Computed values

La3IrIn (space group P21/m) was studied in r2SCAN, where its average atomic basin volume of lanthanum from Bader analysis equals 27.7 Å³, its average atomic basin volume of iridium from Bader analysis equals 30.9 Å³ and its average atomic basin volume of indium from Bader analysis equals 42.4 Å³.
La3In5S12 (space group Ia-3d) was studied in HSE06, where its calculated Eg (direct) equals 2.51 eV and its calculated SOC-corrected band gap equals 2.50 eV.